DFT results

Within DFT (LDA), GaBS2 [P-6m2] (+1.2% biaxial strain in the (0001) plane) is found to have an energy relative to the unstrained cell of 2.928 meV/atom and a mean in-plane stress, positive in tension of 2.648 GPa.